Simulation summary

Task: estimate the transition-state theory on rev-vdW-DF2//r²SCAN+rVV10 result for the reaction C6H6N* + H2O → aniline + OH* at a full inhibitor layer of aniline (bound by aniline → C6H6N* + ½ H2; 2.7 per nm²) on W(110) (clean surface) (supercell area 1.48 nm², p_gas = 10 Pa) (remark: r2SCAN+rVV10 missed its lab check on layers' densities and losses).
Answer: Arrhenius E_a of the reaction from the adsorbed state at 250 °C 0.36 eV, log10 of the rate constant from the adsorbed state in s⁻¹ at 250 °C 7.6, base-10 logarithm of the reverse rate coefficient in s⁻¹ at 250 °C 5.4, activation energy from the local Arrhenius slope for gaseous product desorption at 250 °C 2.30 eV, log10 of the rate coefficient for desorption of the gaseous product in s⁻¹ at 250 °C -2.3 and log10 of the fraction of impinging molecules that react at 250 °C -12.9

Q: What does r²SCAN+rVV10 give for the reaction O-H* + Cu(hfac)2 → O-Cu(hfac)* + Hhfac (Cu(hfac)2 = bis(hexafluoroacetylacetonato)copper) at a full inhibitor layer of (dimethylamino)trimethylsilane (bound by SiMe3(NMe2) + H* → SiC3H9* + C2H7N; 2.8 per nm²), less one molecule per cell, on a-SiO₂ with an OH site density of 4.1 sites/nm² (1.45 nm² supercell) (remark: not checked against measurements; one patch of a glass that a learned potential made; the slab has a lower form)?
A: The reaction energy from the separated reactants to the adsorbed products is 0.10 eV and the overall energy change of reaction from isolated reactants to isolated products is 0.82 eV.

Task: estimate the r²SCAN+rVV10 result for the reaction Ru(chd)(CO)2* + H2 → Ru(chd)(CO)(H2)* + CO on TiN(111), with a full layer of O in the places of the next N, and H on one O in three, carrying the product of Ru(chd)(CO)3 → Ru(chd)(CO)2* + CO (0.93 nm² supercell) (remark: the saddle may be that of another motion).
Answer: atoms-in-molecules (AIM) charge of the reacting Ru atom at the transition state 0.63 e and atoms-in-molecules (AIM) charge of the reacting C atom at the transition state 1.19 e

Task: estimate the rev-vdW-DF2//r²SCAN+rVV10 result for the reaction O-H* + Hf(NMe2)4 → O-Hf(NMe2)3* + HNMe2 (Hf(NMe2)4 = tetrakis(dimethylamido)hafnium) at a full inhibitor layer of butyl(dimethylamino)dimethylsilane (bound by SiMe2(nBu)(NMe2) + H* → SiC6H15* + C2H7N; 2.5 per nm²) on a-HfO₂ with an OH site density of 6.7 sites/nm² (1.19 nm² supercell) (remark: not checked against measurements; a surface atom is drawn up, over an unknown barrier; one patch of a glass that a learned potential made).
Answer: reaction energy from the separated reactants to the adsorbed products 1.49 eV

Q: What does transition-state theory on optB88-vdW//r²SCAN+rVV10 give for the reaction Ru(tmm)(CO)3 → Ru(tmm)(CO)2* + CO* (Ru(tmm)(CO)3 = tricarbonyl(trimethylenemethane)ruthenium) at a full inhibitor layer of butyltrihydroxysilane (bound by Si(nBu)(OH)3 → SiC4H11O3* + ½ H2; 5.4 per nm²) on Cu(111) (clean surface) (supercell area 1.48 nm², p_gas = 10 Pa) (remark: not checked against measurements; a surface atom is drawn up, over an unknown barrier; from a constrained structure, not a true saddle; its electronic state is in doubt; the final products' energy is unknown; the reference layer relaxed to a lower form; with estimated vibrations)?
A: The log10 of the net rate per site in s⁻¹ at 150 °C, ignoring competing reactions is -38.4, the log10 of the net rate per site in s⁻¹ at 250 °C, ignoring competing reactions is -31.3 and the log10 of the net rate per site in s⁻¹ at 350 °C, ignoring competing reactions is -26.4.

Q: What does transition-state theory on r²SCAN+rVV10 give for the reaction Ru(EtCp)2 → C14H17Ru* + H* (by C-H scission; Ru(EtCp)2 = bis(ethylcyclopentadienyl)ruthenium) at a full inhibitor layer of aniline (bound by aniline → C6H6N* + ½ H2; 3.3 per nm²) on Ru(101̄0) (clean surface) (supercell area 0.92 nm², p_gas = 10 Pa) (remark: not checked against measurements; r2SCAN+rVV10's magnetism here may be an artefact; the inhibitors move aside, over an unknown barrier; with estimated vibrations)?
A: The base-10 logarithm of the reverse rate coefficient in s⁻¹ at 250 °C is 9.3 and the log10 of the fraction of impinging molecules that react at 250 °C is -15.3.